Calculations on the cesium hexafluoroniobate (11-20) surface in R-3 (4.0 Å thick) with PBEsol yield an ionization potential of 9.4 eV.

With LDA, we obtain for the B3 aluminum phosphide (110) surface (9.6 Å thick) an ionization potential of 5.9 eV.

With r2SCAN+D3(BJ)-ATM, we obtain for the (110) surface of Mg3Zn2O5 in I4/mmm (6.4 Å film) an ionization potential of 5.1 eV.

With PBE+D3, we obtain for a 2D sheet of Sb2SeTe2 in R3m (number of layers: 2) (remark: doubtful) an ionization potential of 4.4 eV.

Calculations on the InGaAs2 (11-20) surface in P3m1 (6.3 Å thick) with LDA yield an ionization potential of 5.3 eV.

With PBE, we obtain for a sheet of InS an ionization potential of 6.4 eV.

Calculations on the Nb2AsP (010) surface in Pc (9.6 Å thick) with r²SCAN yield an ionization potential of 4.0 eV.

With HSE06, we obtain for a sheet of Sb4Se3Te3 (remark: doubtful) an ionization potential of 5.3 eV.

Calculations on the InGa2N3 (010) surface in Imm2 (15.0 Å thick) with PBE yield an ionization potential of 5.8 eV.

Calculations on a 2D sheet of InGaSe2 in P6_3mc (number of layers: 2) with r2SCAN+D3(BJ) (remark: doubtful) yield an ionization potential of 6.1 eV.

With PBE, we obtain for neutral V_Te (next to 3 Ge and 3 Sb) in a sheet of GeSb2SeTe3 (28-atom host supercell) (remark: doubtful) an ionization potential of 5.8 eV.

Calculations on Ga_Bi (site 2 of 2) in a sheet of ScBi2SbTe6 (1 of 4 replaced) with PBEsol (remark: doubtful) yield an ionization potential of 5.1 eV.

With r2SCAN+D3(BJ), we obtain for a 2D sheet of HfSn3S8 in P-3m1 (number of layers: 1) an ionization potential of 7.1 eV.

With HSE06+D3(BJ)-ATM, we obtain for the aluminum nitride (10-10) surface (16.2 Å thick) an ionization potential of 6.4 eV. Experiment gives AlN (P63mc) an ionisation energy of 9.5 eV (air-exposed epitaxial film, unchanged after sputter and anneal, synchrotron ARUPS).

Calculations on a sheet of WSSe in P-3m1 (5 layers) with PBE0@PBE (remark: doubtful) yield an ionization potential of 5.0 eV.

With PBEsol, we obtain for the rocksalt potassium iodide (001) surface (17.5 Å thick) an ionization potential of 5.7 eV. Measurements on KI (Fm-3m) find an ionisation energy of 7.19 eV (photoelectric threshold).